Calculated properties

1. NiRhPtSn (No. 216): r²SCAN unscreened plasma energy of the conduction electrons 4.19 eV, position of the lowest plasmon resonance 18.80 eV, solar energy absorption of an opaque layer 45 %, luminous transmittance of a 10 nm thick film 25 %, average interband ε₂ between 800 and 2500 nm 31
2. La3Ir4Al7 (No. 12): r²SCAN unscreened plasma energy of the conduction electrons 3.32 eV, lowest bare plasma energy over all polarisations 2.17 eV, position of the lowest plasmon resonance 15.02 eV, negative of the ratio of the real to the imaginary part of the permittivity at 633 nm 0.15, solar energy absorption of an opaque layer 39 %, luminous transmittance of a 10 nm thick film 23 %
3. ZrAl (No. 123): r²SCAN unscreened plasma energy of the conduction electrons 5.45 eV, lowest bare plasma energy over all polarisations 4.76 eV, position of the lowest plasmon resonance 16.27 eV, solar energy absorption of an opaque layer 44 %, luminous transmittance of a 10 nm thick film 28 %, width of the energy range where the principal components of Re ε differ in sign 0.00 eV
4. Sc5Pt6In (No. 71): r²SCAN unscreened plasma energy of the conduction electrons 5.03 eV, lowest bare plasma energy over all polarisations 4.21 eV, position of the lowest plasmon resonance 12.15 eV, negative of the ratio of the real to the imaginary part of the permittivity at 633 nm 0.87, solar energy absorption of an opaque layer 35 %, luminous transmittance of a 10 nm thick film 51 %